With transition-state theory on rev-vdW-DF2//r2SCAN+rVV10, we obtain for (cyclopentadienyl)tris(dimethylamido)hafnium adsorbed on a full inhibitor layer of octylphosphonic acid (bound by OctPO3H2 → PC8H18O3* + ½ H2; 5.4 per nm²) on bare (110) face of tungsten (1.48 nm² cell, gas at 10 Pa) (remark: not checked against measurements; with estimated vibrations) a log10(θ) at adsorption-desorption equilibrium for the intact molecule, 250 °C, reactions ignored of -10.4.
With transition-state theory on r2SCAN+rVV10, we obtain for Si3H8 adsorbed on unpassivated, adsorbate-free p(2x2) Ge(100) with asymmetric surface dimers (1.28 nm² cell, gas at 10 Pa) a log10(θ) at adsorption-desorption equilibrium for the intact molecule, 250 °C, reactions ignored of -7.0.
Calculations on bis(ethylcyclopentadienyl)ruthenium adsorbed on a full inhibitor layer of (tert-butyl)(dimethylamino)dimethylsilane (bound by SiMe2(tBu)(NMe2) + H* → SiC6H15* + C2H7N; 2.1 per nm²) on OH-terminated amorphous SiO₂ (4.1 OH nm⁻²) (1.45 nm² cell, gas at 10 Pa) with transition-state theory on rev-vdW-DF2//r2SCAN+rVV10 (remark: not checked against measurements; one patch of a glass that a learned potential made; the slab has a lower form; with estimated vibrations) yield a log10(θ) at adsorption-desorption equilibrium for the intact molecule, 250 °C, reactions ignored of -7.8.
Calculations on tetrakis(dimethylamido)hafnium adsorbed on a full inhibitor layer of acetylacetone (enol) (bound by Hacac + OH* → C5H7O2* + H2O; 2.5 per nm²), less one molecule per cell, on disordered RuO2 layer on Ru(0001), with 3.8 OH per nm² (a model of ruthenium's native oxide) (1.57 nm² cell, gas at 10 Pa) with transition-state theory on rev-vdW-DF2//r2SCAN+rVV10 (remark: not checked against measurements; its electronic state is in doubt; one patch of a glass that a learned potential made; with estimated vibrations) yield a log10(θ) at adsorption-desorption equilibrium for the intact molecule, 250 °C, reactions ignored of -3.4.
Calculations on bis(ethylcyclopentadienyl)ruthenium adsorbed on a full inhibitor layer of butanethiol (bound by BuSH → C4H9S* + ½ H2; 7.0 per nm²) on bare (111) face of rhodium (0.99 nm² cell, gas at 10 Pa) with transition-state theory on rev-vdW-DF2//r2SCAN+rVV10 (remark: not checked against measurements; its electronic state is in doubt; r2SCAN+rVV10's magnetism here may be an artefact; with estimated vibrations) yield a log10(θ) at adsorption-desorption equilibrium for the intact molecule, 250 °C, reactions ignored of -10.1.
With transition-state theory on optB88-vdW//r2SCAN+rVV10, we obtain for tricarbonyl(trimethylenemethane)ruthenium adsorbed on unpassivated a-Al₂O₃ slab without adsorbates (1.11 nm² cell, gas at 10 Pa) (remark: not checked against measurements; one patch of a glass that a learned potential made; the adsorbed molecule has a nearly broken bond) a log10(θ) at adsorption-desorption equilibrium for the intact molecule, 250 °C, reactions ignored of -1.2.
With transition-state theory on optB88-vdW//r2SCAN+rVV10, we obtain for H2 adsorbed on hydroxylated monoclinic ZrO2(-111), with 4.5 bridging OH per nm², carrying the product of Ru(C6H6)(chd) → Ru(C6H6)* + chd (1.33 nm² cell, gas at 10 Pa) (remark: not checked against measurements) a log10(θ) at adsorption-desorption equilibrium for the intact molecule, 250 °C, reactions ignored of -8.2.
With transition-state theory on rev-vdW-DF2//r2SCAN+rVV10, we obtain for tricarbonyl(trimethylenemethane)ruthenium adsorbed on a full inhibitor layer of (dimethylamino)dimethyl(octyl)silane (bound by SiMe2(nOct)(NMe2) → SiC12H28N* + ½ H2; 1.1 per nm²) on TiN(100) (clean surface) (1.78 nm² cell, gas at 10 Pa) (remark: not checked against measurements; with estimated vibrations) a log10(θ) at adsorption-desorption equilibrium for the intact molecule, 250 °C, reactions ignored of -10.3.
Calculations on (1-ethyl-1,4-cyclohexadiene)(ethylbenzene)ruthenium adsorbed on a full inhibitor layer of butanethiol (bound by BuSH → C4H9S* + ½ H2; 6.1 per nm²), less one molecule per cell, on bare (111) face of copper (1.48 nm² cell, gas at 10 Pa) with transition-state theory on r2SCAN+rVV10 (remark: not checked against measurements; with estimated vibrations) yield a log10(θ) at adsorption-desorption equilibrium for the intact molecule, 250 °C, reactions ignored of -9.5.
With transition-state theory on optB88-vdW//r2SCAN+rVV10, we obtain for bis(cyclopentadienyl)ruthenium adsorbed on β-Si₃N₄(0001) surface with 6.0 Cl atoms and 6.0 NH groups per nm² (1.50 nm² cell, gas at 10 Pa) (remark: not checked against measurements) a log10(θ) at adsorption-desorption equilibrium for the intact molecule, 250 °C, reactions ignored of -7.7.
Calculations on tricarbonyl(2,3-dimethylbutadiene)ruthenium adsorbed on (0001) face of 4H-SiC with a single hydrogen atom on every outermost silicon (0.98 nm² cell, gas at 10 Pa) with transition-state theory on HSE06-D3(BJ)//r2SCAN+rVV10 (remark: not checked against measurements; on the hexagonally stacked one of this polytype's two terraces) yield a log10(θ) at adsorption-desorption equilibrium for the intact molecule, 250 °C, reactions ignored of -8.9.
Calculations on HfCl4 adsorbed on a full inhibitor layer of methanesulfonic acid (bound by MeSO3H → CH3SO3* + ½ H2; 5.7 per nm²), less one molecule per cell, on bare Ru(0001) (1.57 nm² cell, gas at 10 Pa) with transition-state theory on r2SCAN+rVV10 (remark: not checked against measurements; a better pose may have been missed; the inhibitors move aside, over an unknown barrier; with estimated vibrations) yield a log10(θ) at adsorption-desorption equilibrium for the intact molecule, 250 °C, reactions ignored of -0.5.
Calculations on MoO2Cl2 adsorbed on a full inhibitor layer of butanethiol (bound by BuSH + OH* → C4H9S* + H2O; 5.8 per nm²) on hydroxylated hexagonal La2O3(0001), with 10.0 OH per nm² (1.20 nm² cell, gas at 10 Pa) with transition-state theory on optB88-vdW//r2SCAN+rVV10 (remark: not checked against measurements; the slab has a lower form; the surface has many forms, and lower ones may exist; with estimated vibrations) yield a log10(θ) at adsorption-desorption equilibrium for the intact molecule, 400 °C, reactions ignored of -10.5.
With transition-state theory on r2SCAN+rVV10, we obtain for H2O adsorbed on a full inhibitor layer of butanal (bound by butanal → C4H7O* + H*; 3.8 per nm²) on bare C54-TiSi₂(001) slab (1.57 nm² cell, gas at 10 Pa) (remark: this method missed its lab check on layers' densities and losses; the slab has a lower form) a log10(θ) at adsorption-desorption equilibrium for the intact molecule, 250 °C, reactions ignored of -5.8.
Calculations on tetrakis(dimethylamido)hafnium adsorbed on bare Pnma-NiSi(010) (b < a, c) (1.13 nm² cell, gas at 10 Pa) with transition-state theory on rev-vdW-DF2//r2SCAN+rVV10 (remark: not checked against measurements; crowded by its periodic images; the slab has a lower form) yield a log10(θ) at adsorption-desorption equilibrium for the intact molecule, 250 °C, reactions ignored of 0.0.
With transition-state theory on optB88-vdW//r2SCAN+rVV10, we obtain for GeCl4 adsorbed on Si₀.₅Ge₀.₅(100)-(2×1):H (1 H per dimer atom) (1.22 nm² cell, gas at 10 Pa) (remark: not checked against measurements; one random arrangement of the alloy) a log10(θ) at adsorption-desorption equilibrium for the intact molecule, 250 °C, reactions ignored of -8.2.